Computed values

r²SCAN+rVV10 gives the etch step (*Si)2(*SiF)Si• + Br2(g) → (*Si)2(*SiF)SiBr + Br(g) (the dangling bond taking Br from Br2) on dimerized Si(100)-(2×1) with one terminal Si-F bond per dimer atom (1.18 nm² supercell) (remark: this method missed its lab check on barriers; no saddle was found; semilocal DFT tends to lower or remove radicals' barriers) an energy barrier measured from the path's initial state of 0.00 eV.

DFT (LDA) predicts that Mg-doped polar orthorhombic Hf$_{0.5}$Zr$_{0.5}$O$_2$ (Pca2₁) with Mg on 3.12% of cation sites and charge-compensating vacancies on 1.56% of O sites (in-plane lattice fixed to the polar phase's (001) plane at -1% biaxial strain, most stable orientation of this phase, one Zr$_{16}$Hf$_{15}$MgO$_{63}$ special quasirandom structure) (remark: not checked against measurements) has a shortest lattice parameter of the pseudocubic cell of 4.946 Å, a middle pseudocubic lattice parameter of 5.061 Å and a longest edge of the pseudocubic cell of 5.136 Å.

PBEsol ΔSCF on r²SCAN+rVV10 geometries gives a C atom (bonded to F and 2 C, and to Ir of the surface; one of 2 alike) of intact adsorbed hexafluorobutadiene on Ir(111) surface with a 1/4 ML (2×2) oxygen overlayer in fcc hollow sites (at a coverage of 0.98/nm²) (remark: its lab check passed, but had no case like this; at best metastable, as a reacted form is lower; a bond of the surface opens) a C 1s binding energy (referenced to the Fermi level, calibrated to one measured line) of 286.32 eV.

r²SCAN+rVV10 gives the reaction HfCp(NMe2)3 → Hf(C5H5)(NMe2)2* + NMe2* (HfCp(NMe2)3 = (cyclopentadienyl)tris(dimethylamido)hafnium) on bare Cu(111) (0.88 nm² cell) (remark: this method missed its lab check on barriers; crowded by its periodic images) a surface reaction barrier starting from the adsorbed state of 0.59 eV and an apparent activation energy relative to the separated reactants of -0.77 eV.

DFT (r2SCAN) predicts that a Zn atom (bonded to 4 O and 1 H; to 5 O without the defect; 1.83 Å from the defect) at an O vacancy holding two H (charge +2; as one H on metal and a hydroxyl; the missing O was bonded to 1 In, 1 Ga and 1 Zn; nearest metals Zn at 1.9 Å, Ga at 2.0 Å, In at 2.5 Å, Ga at 2.7 Å and Ga at 3.1 Å) in InGaZnO$_4$ (amorphous) (remark: such values missed their lab check; a learned potential made the glass) has a C_Q (e²qQ/h) of ⁶⁷Zn of -21.9 MHz and an EFG asymmetry parameter η of 0.46.

DFT (r2SCAN) predicts that the $\mathrm{P_{N}}$-$\mathrm{As_{N}}$ associate in wurtzite gallium(III) nitride [#186] (charge 0, atom: As with 4 Ga at 2.24 to 2.27 Å, part of the defect) has a net Bader charge on As in the ground state of -0.93 e.

transition-state theory on optB88-vdW//r²SCAN+rVV10 gives bis(ethylcyclopentadienyl)ruthenium adsorbed on a full inhibitor layer of aniline (bound by aniline + OH* → C6H6N* + H2O; 2.3 per nm²) on hydroxylated monoclinic ZrO2(-111), with 4.5 bridging OH per nm² (1.33 nm² cell, gas at 10 Pa) (remark: not checked against measurements; with estimated vibrations) a lg θ$_{eq}$ for molecular adsorption at 250 °C, with no reactions considered of -3.5.

LC-ωPBE-D3(BJ)/SMD//B3LYP-D4 with no outer waters gives the reaction [Hf(H$_3$SiO$_4$)(OH)$_3$(H$_2$O)$_2$] + H$_4$SiO$_4$ ⇌ [Hf(H$_3$SiO$_4$)$_2$(OH)$_2$(H$_2$O)$_2$] + H$_2$O in aqueous solution (ligand, in any protonation state: silicate) (remark: not checked against measurements, and ωB97M-V/SMD's mean absolute error on binding constants is 8.1 log units) a log K at 25 °C of 5.3.

RPBE gives isolated Cu(ads) at step B (triangular microfacet) of Rh(111) a relative energy of the lower-edge step site (terrace = 0) of -0.533 eV.

PBEsol ΔSCF on r²SCAN+rVV10 geometries predicts that a Cl atom (bonded to Mo, and to Hf of the surface) of intact adsorbed MoO2Cl2 on pristine (001) facet of m-HfO$_2$ (at a coverage of 0.95/nm²) (remark: not checked against measurements; the surface is metastable, as it has a lower form; partly dissociated, with a bond stretched by over 18%; at best metastable, as a reacted form is lower; a bond of the surface opens) has a ΔBE(Cl 2p3/2) vs. Cl bonded to Mo in MoO$_2$Cl$_2$(g) of -2.67 eV.

PBEsol ΔSCF on r²SCAN+rVV10 geometries predicts that a surface Ti atom (bonded to 3 O, and to Cl of the adsorbate; 0.6 Å above the adsorbate-free surface's top heavy atom) beside adsorbed atomic Cl on (111) surface of TiN with a full oxygen overlayer where the next nitrogen layer would lie and hydrogen on every third oxygen atom (at a coverage of 1.08/nm²) (remark: its lab check passed, but had no case like this; an idealized termination; its calibration, in a metal, may not carry over; a bond of the surface opens) has a Ti 2p3/2 binding energy (referenced to the Fermi level, calibrated to one measured line) of 455.65 eV.

RPBE gives Al-doped Σ7 (321)[$\bar{1}$11] symmetric tilt grain boundary in bcc Mo (area per solute atom of 0.93 nm²) (remark: only its sign in r2SCAN was checked against measurements) a change in ideal work of separation per segregant atom, Rice-Wang thermodynamic model, segregant at its most favourable site on either fracture surface (negative if embrittling) of -0.51 eV.

RPBE//rev-vdW-DF2 predicts that surface decomposition of Nb(CH$_3$)Cl* to Nb(CH$_3$)* + Cl* on the Si termination of NbSi$_2$(10$\bar{1}$2) (remark: this method puts whole depositions too far uphill) has a reaction energy with each species adsorbed separately of 0.23 eV.

DFT (LDA) gives wurtzite Al$_{0.67}$Sc$_{0.33}$N co-doped with Ca (2.08% of cation sites) and Si (2.08% of cation sites) (σ = 0, monodomain, single SQS configuration, Al$_{30}$Sc$_{16}$SiCaN$_{48}$) (remark: not checked against measurements) an elastic constant C$_{11}$ of 301 GPa, an elastic constant C$_{12}$ of 154 GPa, an elastic constant C$_{13}$ of 140 GPa, an elastic constant C$_{33}$ of 188 GPa and an elastic constant C$_{44}$ of 99 GPa.

DFT (r2SCAN) gives a peroxo species hosting self-trapped holes (charge state +2) in amorphous In-Ga-Zn-O (cation composition 4:2:3) (on atoms no more than a few Å from an O site at the VB top that originally had one Zn–O bond of 1.90 Å and In–O bonds of 2.04 and 2.17 Å) (remark: a learned potential made the glass; not checked against measurements, and a related check on crystals missed; a single hole may be bound too weakly; one site in one model; the holes would rather be in the valence band) an effective electron correlation energy (U) of -0.34 eV.

ωB97M-V//ωB97X-D3(BJ) predicts that the gas-phase dissociation CH2FCHF2⁻ (in loosely held pieces) → CHF2 + CH2F⁻ (parent molecule: 1,1,2-trifluoroethane) (remark: not checked against measurements; the ion is at best metastable) has an E$_{diss}$ at 0 K of 3.32 eV.

transition-state theory on rev-vdW-DF2//r²SCAN+rVV10 predicts that (1-ethyl-1,4-cyclohexadiene)(ethylbenzene)ruthenium adsorbed on a full inhibitor layer of (dimethylamino)trimethylsilane (bound by SiMe3(NMe2) → SiC5H14N* + ½ H2; 1.9 per nm²) on bare Ru(0001) (1.57 nm² cell, gas at 10 Pa) (remark: not checked against measurements; with estimated vibrations) has a lg θ$_{eq}$ for molecular adsorption at 250 °C, with no reactions considered of -14.2.

r²SCAN+rVV10 gives Sm-doped polar orthorhombic Hf$_{0.5}$Zr$_{0.5}$O$_2$ (Pca2₁) with Sm on 12.5% of cation sites and charge-compensating vacancies on 3.12% of O sites (zero external stress, one Hf$_{14}$Zr$_{14}$Sm$_4$O$_{62}$ SQS supercell, one domain, index 1 for the long axis and 3 for the polar axis, pointing along P relative to fluorite) (remark: the polar phase is strongly distorted) a clamped-ion C33 of 442 GPa.

hybrid DFT (HSE06) predicts that P on Si's site with added H near the interface of HfO2/SiO2 on Si0.75Ge0.25(001) strained to Si (distance into Si$_{0.75}$Ge$_{0.25}$ from interface 1: 3.1 Å (upper (001) face of Si$_{0.75}$Ge$_{0.25}$, SiO$_2$ overlayer)) (remark: one site in one model; its depth differs with its charge; not checked against measurements) has a binding energy of H relative to a free H atom (positive if bound), charge state +1 before and after binding of 0.74 eV.

r²SCAN+rVV10 predicts that HCl adsorbed on hydroxylated wurtzite ZnO(10$\bar{1}$0), with 3.0 terminal OH, 3.0 bridging OH and 3.0 H$_2$O per nm² (molecular adsorption, coverage 0.75 nm⁻²) (remark: at best metastable, as a reacted form is lower in r2SCAN+rVV10) has a surface deformation energy of 0.09 eV, an adsorbate deformation energy of 0.06 eV, an interaction energy between the deformed adsorbate and the deformed surface of -0.64 eV, a nonlocal vdW term of the adsorption energy of -0.12 eV, an adsorption-induced change in zero-point energy of 0.05 eV and a harmonic wavenumber of the highest-frequency adsorbate mode of 2100 cm-1.

ωB97X-D3(BJ) predicts that gaseous ZrF4(CO) (name: carbonyltetrafluorozirconium) has a zero point energy (ZPE) of 0.409 eV, a lowest normal-mode frequency (harmonic) of 58 cm-1 and a highest harmonic vibrational frequency of 2301 cm-1.

r²SCAN+rVV10 gives the $\mathrm{Cr_{i}}$ defect in zinc blende indium(III) phosphide (remark: a lower state may be missing) a number of unpaired electrons in the +2 charge state of 4, a number of unpaired electrons in the +1 charge state of 5, a μ_Cr in the PAW sphere at defect charge state q = +2 of 3.33 μ_B and a μ_Cr in the PAW sphere at defect charge state q = +1 of 3.59 μ_B.

binary-encounter-Bethe (BEB) theory on Hartree-Fock orbitals with an ωB97M-V threshold predicts that gaseous Al(vinyl)2 (name: divinylaluminium) (remark: not checked against measurements) has an electron-impact TICS at 50 eV of 13.1 Å², an electron-impact TICS at 70 eV of 13.3 Å², an electron-impact TICS at 100 eV of 12.6 Å², an electron-impact TICS at 200 eV of 9.61 Å², an electron-impact TICS at 500 eV of 5.47 Å² and an electron-impact TICS at 1000 eV of 3.28 Å².

optB88-vdW//r²SCAN+rVV10 gives the reaction [C2H3O2]* + Ru(tmm)(CO)3 → [C2H3O2]Ru(tmm)(CO)2* + CO (Ru(tmm)(CO)3 = tricarbonyl(trimethylenemethane)ruthenium) at a full inhibitor layer of acetic acid (bound by AcOH + OH* → C2H3O2* + H2O; 3.4 per nm²), less one molecule per cell, on amorphous SiO$_2$ surface with an OH density of 4.1 nm⁻² (1.45 nm² surface unit cell) (remark: not checked against measurements; an unconfirmed saddle; one patch of a glass that a learned potential made; the slab has a lower form) an apparent activation energy relative to the separated reactants of 1.05 eV and a surface reaction barrier starting from the adsorbed state of 1.84 eV.

RPBE//r²SCAN+rVV10 gives a rearranged form of bare β-Ga2O3(010), after adsorbing 2.9 HCl per nm² (1.37 nm² cell) a modification-induced vacuum level shift, measured against the potential deep inside the slab of 0.05 eV.

optB88-vdW//PBE0-D3(BJ) predicts that the gas-phase reaction CH3N(CH3)CH2CHCH2 → HN(CH3)2 + CH2CCH2 (remark: not checked against measurements) has a ΔH$_{rxn}$ at 298 K of 106.4 kJ/mol.

rev-vdW-DF2 predicts that SiClF$_2$/RhSi(011) (MnP-type, Si-terminated, axes b < a < c) (remark: some starts fell apart, so it may be short-lived) has a Bader charge on the adsorbate (net) of -0.12 e, a Δφ on adsorption at 1.58 nm² per adsorbate of 0.17 eV and a highest adsorbate normal-mode frequency (harmonic approximation) of 845 cm-1.

r²SCAN on HSE06 geometries predicts that the $\mathrm{V_{C}}$-$\mathrm{P_{Si}}$ associate in 4H-silicon carbide (4H polytype, charge +2, spin 1/2, on the quasi-cubic site of C and the quasi-cubic site of Si, about C3v symmetry, nucleus: Si with 3 C at 1.85 to 1.86 Å, 3.25 Å from the atom with the most spin, mean of 3 alike) has a spin density integrated over the atom's Voronoi cell of 0.079 electrons.

DFT (r2SCAN) predicts that an interfacial Si dangling bond with two Si and one Ge neighbours at HfO$_2$/SiO$_2$ on Si$_{0.5}$Ge$_{0.5}$(001) coherently strained to Si (0.6 Å into the Si0.5Ge0.5 from interface 4, the lower (001) face of Si0.5Ge0.5 against SiO2, total charge 0, reaction: Si• + H2 → Si-H + H) (remark: one path at one site in one model; the released atom ends up bonded, not free; the products have a lower arrangement; only H's modes are counted; the same calculation in HSE06 missed its lab check) has a ZPE(TS) − ZPE(initial state), H isotope of -0.154 eV, a change in forward barrier height due to zero-point energy, deuterated of -0.109 eV, a zero-point vibrational energy correction to the reverse activation barrier, ordinary hydrogen (¹H) of -0.163 eV, a zero-point energy correction to the reverse barrier for deuterium of -0.115 eV, a change in reaction energy due to zero-point energy, for hydrogen of 0.008 eV and a zero-point energy contribution to ΔE of reaction, with deuterium of 0.006 eV.

DFT (r2SCAN) gives one F atom replacing one O atom in amorphous In-Ga oxide (In:Ga atomic ratio 3:1) (O site with d(O–Ga) = 2.01 Å and d(O–In) = 2.07, 2.08, 2.28 Å in the defect-free cell) (remark: a learned potential made the glass; not checked against measurements; one site in one model) a ΔE$_{rxn}$ of O vacancy filling (½F$_2$ reference, charge 0 → +1, E$_F$ = E$_C$, negative when favored) of -4.26 eV and a ΔE$_{rxn}$ of O vacancy filling (½F$_2$ reference, charge +2 → +1, E$_F$ = E$_C$, negative when favored) of -3.44 eV.

scalar-relativistic MP2 predicts that an isolated pair of neutral Mn and Rh atoms (lowest electronic state found, classical scattering by the repulsive part of the potential, by centre-of-mass energy) (remark: not checked against measurements; less sure, as one determinant describes the pair poorly; far from CCSD(T), as second order isn't enough) has a σ$_{MT}$(E = 100 eV) of 3.64 Å², a σ$_{MT}$(E = 300 eV) of 2.38 Å², a σ$_{MT}$(E = 1000 eV) of 1.37 Å² and a σ$_{MT}$(E = 3000 eV) of 0.728 Å².

hybrid DFT (HSE06) predicts that monoclinic P21/c Hf$_{0.5}$Zr$_{0.5}$O$_2$ with 12.5% cation-site Ga doping and 3.12% of O sites vacant for charge compensation (zero stress, one Hf$_{14}$Zr$_{14}$Ga$_4$O$_{62}$ special quasirandom structure (SQS)) (remark: not checked against measurements) has a calculated band gap E$_g$ (counting any defect levels) of 5.39 eV.